Simulation summary

La-Y-Ga-Zn compound LaYGaZn [F$\bar{4}$3m] by PET-OMAD-S (machine-learned potential) → volume 23.5 Å³ per atom
Ag$_{3}$SSe$_{3}$V [R3m] by PBEsol → single-crystal elastic constant C13 22.89 GPa, single-crystal elastic constant C33 40.84 GPa, single-crystal elastic constant C44 14.69 GPa, Poisson's ratio (Voigt–Reuss–Hill average) 0.326, longitudinal sound velocity v$_{l}$ (polycrystalline) 2.868 km s⁻¹, v$_{t}$ (polycrystal) 1.457 km s⁻¹
Al$_{2}$As$_{3}$In$_{2}$P [C2/m], +3.6% biaxial (001) strain at constant perpendicular cell length by CHGNet 0.3.0 (machine-learned potential) → lowest ω$_{opt}$(Γ) (< 0 if imaginary) -196.1 1/cm
magnesium indium gallium sulfide MgInGa$_{4}$S$_{8}$ [F$\bar{4}$3m] by HSE12s → D(E) averaged from about 0.4 eV below to about 0.4 eV above E$_{F}$ 0.162 states/eV per atom
Ba2Zn2SiGe [P-6m2] by PBEsol → formation energy from the elements -0.45 eV per atom
zirconium titanium vanadium oxide Zr$_{2}$Ti$_{3}$VO$_{2}$ [Imm2], uniaxially strained by -3.6% along [010] by WC → D(E) averaged from about 0.2 eV below to about 0.2 eV above E$_{F}$ 0.644 states/eV per atom
HfO$_{8}$Si$_{3}$ [C2/m] by LAK → theoretical min. direct gap 4.296 eV
tantalum molybdenum indium carbide TaMoInC [P$\bar{6}$m2] by HSE06 → bulk modulus B 181 GPa
GdOBr [P4/nmm] by SevenNet-0 (machine-learned potential) (remark: without LO-TO splitting) → maximum zone-center phonon frequency (no LO-TO splitting) 582 1/cm
Ge$_{7}$Si [I$\bar{4}$2m] by HSE06 → theoretical min. direct gap 1.161 eV
cadmium hafnium nitride CdHfN$_{2}$ [R$\bar{3}$m] by LDA → bulk modulus B 212 GPa
lanthanum silver oxide La$_{3}$AgO$_{6}$ [P2/m] by HSE06 → theoretical band gap 2.47 eV
Ba-Ca-Zn-Sn compound BaCaZn$_{2}$Sn$_{2}$ [P$\bar{3}$m1] by r2SCAN → D(E) averaged from about 0.2 eV below to about 0.2 eV above E$_{F}$ 0.147 states/eV per atom
Ir-Au compound Ir$_{2}$Au [Fd$\bar{3}$m] by AM05 → net magnetic moment μ 0.10 μ_B/atom
kesterite AgCuS$_{4}$SnZn by BEEF-vdW → highest Γ-point phonon frequency of the simulation cell 310.3 1/cm
layered hexagonal MgMoN$_{2}$, at 6 gigapascals by B3PW91 → theoretical band gap 1.77 eV